crystal & case & theory & remark & result \\
\hline
reaction Ru(acac)3* → Ru(CH$_{3}$C(O)CHC(CH$_{2}$)O)(acac)2* + H* on Ru(0001) precovered with 3.1 C$_{2}$H$_{5}$ per nm² & 1.59 nm² cell, acac: acetylacetonate & r2SCAN+rVV10//rev-vdW-DF2 & the same calculation in rev-vdW-DF2 missed its lab check on clean surfaces' barriers & E$_{TS}$ − E$_{IS}$, with the adsorbed reactant as initial state 0.53 eV; ΔE$_{TS}$ relative to the clean surface (gas-phase reference for both) 1.04 eV \\
O-elimination step cyclo[C(CH$_{3}$)(O)CHCHCHCH]* → (MeCp)* + O* on a Rh(100) slab & - & optB88-vdW//rev-vdW-DF2 & the same calculation in rev-vdW-DF2 missed its lab check & E$_{TS}$ − E$_{IS}$, with the adsorbed reactant as initial state 0.69 eV \\
surface reaction cyclo[C(CH$_{2}$C)CHCHCHCH](a) → CHCHCHCHCCH$_{2}$C(a) on the Ir(100) facet & - & rev-vdW-DF2 & this method missed its lab check & E$_{TS}$ − E$_{IS}$, with the adsorbed reactant as initial state 1.09 eV \\
MoCl$_{5}$* → MoCl$_{4}$* + Cl* on Mo(321) already carrying 5.4 × 10¹⁴ Al adatoms/cm² & 1.11 nm² of surface per periodic cell & RPBE//rev-vdW-DF2 & it may split as it lands; the top lies below the separated reactants or products & E$_{TS}$ − E$_{IS}$, with the adsorbed reactant as initial state -0.05 eV \\